| formula | symmetry | case | functional | remark | result |
|---|---|---|---|---|---|
| rutile MoO2 | P42/mnm | (001) surface, 4.8 Å film | DFT-PBE | doubtful: the cells may differ in a second way, such as a distortion that only some of them made, so their differences needn't come from the stated change | mean NN distance 1.881 Å; separation of the closest pair of atoms 1.865 Å |
| LiI | P63mc | (10-10) surface, 15.8 Å film | DFT-PBE | - | mean NN distance 2.738 Å; geometric slab thickness excluding atomic radii 13.45 Å; separation of the closest pair of atoms 2.642 Å |
| MnP-type palladium monogermanide(0 1 0) surface | Pnma | 5.4 Å thin film | DFT-PBEsol | - | mean NN distance 2.456 Å; geometric slab thickness excluding atomic radii 3.406 Å; separation of the closest pair of atoms 2.451 Å |
| Ga4LiY(11-20) surface | P-6m2 | 6.5 Å thin film | DFT-PBE | - | mean NN distance 2.752 Å; geometric slab thickness excluding atomic radii 4.746 Å; separation of the closest pair of atoms 2.647 Å |
| ScGaAlN3 | P3m1 | (11-20) surface, 7.6 Å film | DFT-PBE | - | mean NN distance 2.013 Å; geometric slab thickness excluding atomic radii 6.301 Å; separation of the closest pair of atoms 1.900 Å |
| GST-124 | R3m | two-dimensional crystal, layer count 1 | rev-vdW-DF2 | - | mean NN distance 2.981 Å; vertical height h between the lowest and highest atoms 11.11 Å; lattice constant a 4.242 Å |
| Pd3B | Pnma | (001) surface, 7.2 Å film | DFT-PBEsol | - | mean NN distance 2.074 Å; geometric slab thickness excluding atomic radii 5.530 Å; separation of the closest pair of atoms 2.014 Å |
| layered LiMoO2 | R-3m | (11-20) surface, 5.5 Å film | DFT-PBEsol | - | mean NN distance 1.957 Å; geometric slab thickness excluding atomic radii 4.194 Å; separation of the closest pair of atoms 1.896 Å |
| AlGaIn2P4(0 1 0) surface | Cm | 6.0 Å thin film | DFT-PBEsol | - | mean NN distance 2.382 Å; geometric slab thickness excluding atomic radii 4.561 Å; separation of the closest pair of atoms 2.304 Å |
| CN2NbTi2(0 0 1) surface | Immm | 9.1 Å thin film | DFT-PBEsol | - | mean NN distance 2.079 Å; geometric slab thickness excluding atomic radii 7.550 Å; separation of the closest pair of atoms 2.020 Å |
| IrNiSi2(1 0 0) surface | Pmn21 | 3.5 Å thin film | DFT-PBE | - | mean NN distance 2.245 Å; geometric slab thickness excluding atomic radii 1.816 Å; separation of the closest pair of atoms 2.222 Å |
| aluminium oxide | - | slab model of the (0001) surface, about 11 Å thick, with scandium in place of the outermost aluminum | DFT-PBEsol | - | mean NN distance 1.851 Å; vertical height h between the lowest and highest atoms 9.949 Å; substituent–host nearest-neighbor distance in the film 1.884 Å |
| N4Ti7Zr(0 1 0) surface | Amm2 | 10.5 Å thin film | DFT-PBE | - | mean NN distance 2.058 Å; geometric slab thickness excluding atomic radii 9.557 Å; separation of the closest pair of atoms 1.992 Å |
| niobium(IV) carbide | - | slab model of the (110) surface, about 13 Å thick, with vanadium in place of the outermost niobium | DFT-PBEsol | - | mean NN distance 2.117 Å; vertical height h between the lowest and highest atoms 10.82 Å; substituent–host nearest-neighbor distance in the film 1.966 Å |
| hafnium titanate(1 0 0) surface | I-4m2 | 7.8 Å thin film | DFT-r2SCAN | - | mean NN distance 1.902 Å; geometric slab thickness excluding atomic radii 6.559 Å; separation of the closest pair of atoms 1.762 Å |
| CoNiSi(1 1 0) surface | F-43m | 5.7 Å thin film | DFT-PBE | - | mean NN distance 2.288 Å; geometric slab thickness excluding atomic radii 3.996 Å; separation of the closest pair of atoms 2.246 Å |
| β-zirconium nitride iodide | - | two-dimensional crystal, layer count 1 | PBE+D3(BJ) | - | mean NN distance 2.459 Å; vertical height h between the lowest and highest atoms 6.961 Å; lattice constant a 3.709 Å |
| Ta3Nb2 | C2/m | (001) surface, 15.4 Å film | DFT (LDA) | - | mean NN distance 2.732 Å; geometric slab thickness excluding atomic radii 13.97 Å; separation of the closest pair of atoms 2.626 Å |
| hcp yttrium(11-20) surface | P63/mmc | 5.4 Å thin film | DFT-PBEsol | - | mean NN distance 3.363 Å; geometric slab thickness excluding atomic radii 3.421 Å; separation of the closest pair of atoms 3.363 Å |
| RbScO2 | R-3m | (11-20) surface, 9.6 Å film | DFT (LDA) | - | mean NN distance 2.189 Å; geometric slab thickness excluding atomic radii 8.978 Å; separation of the closest pair of atoms 1.948 Å |
| NbZn3 | - | slab model of the (111) surface, about 9 Å thick, with cadmium in place of the outermost zinc | DFT-PBE | - | mean NN distance 2.681 Å; vertical height h between the lowest and highest atoms 8.168 Å; substituent–host nearest-neighbor distance in the film 2.984 Å |
| SSn2Te(0 1 0) surface | Cm | 6.4 Å thin film | DFT-PBEsol | - | mean NN distance 2.679 Å; geometric slab thickness excluding atomic radii 4.452 Å; separation of the closest pair of atoms 2.439 Å |
| AuIn | P4/mmm | (110) surface, 7.8 Å film | DFT-PBEsol | - | mean NN distance 2.922 Å; geometric slab thickness excluding atomic radii 5.296 Å; separation of the closest pair of atoms 2.922 Å |
| Fe3MnPtNi | P4mm | (110) surface, 7.2 Å film | DFT-PBEsol | doubtful | mean NN distance 2.442 Å; geometric slab thickness excluding atomic radii 5.714 Å; separation of the closest pair of atoms 2.364 Å |